First-principles data

At the M06-SX level, CsKLi2Se2 (P4mm, no. 99) shows a theoretical direct band gap of 3.312 eV.